DFT (r2SCAN) run on BiSbIn2O6 in Pmn21, -1% uniaxial strain along [001] finished: lowest optical phonon frequency at Γ (imaginary shown as negative) = 75.68 cm⁻¹, average ε_∞ = 5.529, long-wavelength refractive index n_∞ averaged over polarisation directions = 2.351
PET-OMat-S (machine-learned potential) run on MnCo₂Sn₃ in Cmmm, (100) biaxial strain, ε = +1% finished: lowest optical phonon frequency at Γ (imaginary shown as negative) = 74.02 cm⁻¹